First-principles data

Experimentally, V5Cs2O13 (I4mm) has a = 7.762, c = 11.74 Å (tetragonal, X-ray diffraction). With HSE06, we obtain for V5Cs2O13 in I4mm, #107 a unit cell dimension a of 7.880 Å and a c lattice constant of 12.30 Å.
Calculations on AlCd2AgO4 in I-42m, #121 with HSE06 yield a formation enthalpy of -1.5 eV atom⁻¹.